First-principles data

## Li2PtS2 in Cmc21
r²SCAN+SOC results
theoretical direct band gap: 1.696 eV

## TiSi3C4 in Pmm2, +1% biaxial strain in the (001) plane, other dimensions held
DD-r²SCANH results
theoretical direct band gap: 2.425 eV

## SnSi5 in P3m1, cell parameters taken from GeSi5
TASK results
theoretical direct band gap: 1.255 eV

## LaLuY2O6 in Pm, uniaxial strain ε = -1% along [100]
HSE results
theoretical direct band gap: 5.522 eV

## YVO4 in Cmcm
HSE results
theoretical direct band gap: 4.843 eV
measured: YVO4 (I41/amd): band gap = 3.5 eV (host of activated phosphor)

## ordered MoS1.5Se0.5 in P3m1
revM11 results
theoretical direct band gap: 5.631 eV

## Sr2Hf3O8 in C2/m
HISS+SOC results
theoretical direct band gap: 6.974 eV

## GaAsSSe3 in P1, cell parameters taken from InAsSSe3
GW (G0W0@r²SCAN) results
theoretical direct band gap: 2.497 eV